Simulation summary

amorphous InGaZnO4 cooled from the melt at 270 K/ps, O atom (bonded to 2 Ga and 1 Zn; 2.70 Å from the defect) at an O vacancy holding one H (charge +1; as H on metal; the missing O was bonded to 1 In, 1 Ga and 2 Zn; nearest metals Ga at 1.9 Å, In at 2.2 Å, Zn at 2.3 Å, Zn at 2.5 Å and Zn at 3.6 Å)
functional: r²SCAN
remark: such values missed their lab check; a learned potential made the glass; includes a lasting rearrangement of the glass
¹⁷O quadrupole coupling constant (C_Q): 4.91 MHz
quadrupole asymmetry parameter η: 0.11